Computed values

formula & symmetry & case & theory & remark & result \\
\hline
InGa₃Al₂As₆ (indium gallium aluminum arsenide) & Pm, monoclinic & point defect V_Ga[0] (site 2 of 3), 48-atom cell, from the pure elements & LDA & doubtful: it includes the strain energy of another functional's geometry & E_form 3.55 eV \\
Nb2Pd4InGa & Pmmm & - & HSE06 & - & calculated band-gap energy 0.00 eV \\